Simulation summary

| Compound | Symmetry | Case | Method | Remark | γ_surf [J/m²] |
|---|---|---|---|---|---|
| Nb4AgSnC2 | P-6m2 | (11-20) surface, 4.8 Å film | DFT-LDA | doubtful: it includes the strain energy of another functional's geometry | 2.54 |
| Ta2N | P-31m | (11-20) surface, 7.9 Å film | HSE06 hybrid DFT | doubtful: it includes the strain energy of another functional's geometry | 3.51 |
| LaBaS₂F(100) | P4/nmm, tetragonal | slab thickness = 4.2 Å | HSE06 hybrid DFT | - | 0.51 |
| trirutile zinc tantalate(001) | - | slab thickness = 9.2 Å | r2SCAN meta-GGA | - | 1.99 |
| Al₂GaFe₃(101) | P4/mmm, tetragonal | slab thickness = 10.8 Å | PET-OMat-S (machine-learned potential) | - | 1.85 |
| InGaAsSb | P2221 | (110) surface, 13.0 Å film | r2SCAN+rVV10+SOC | doubtful: it includes the strain energy of another functional's geometry | 0.60 |
| PtMgAs(110) | F4̄3m, cubic | slab thickness = 12.8 Å | HSE06 hybrid DFT | doubtful: it includes the strain energy of another functional's geometry | 0.90 |
| Fe₂WV(110) | P4/mmm, tetragonal | slab thickness = 5.8 Å | r2SCAN meta-GGA | doubtful: it includes the strain energy of another functional's geometry | 2.74 |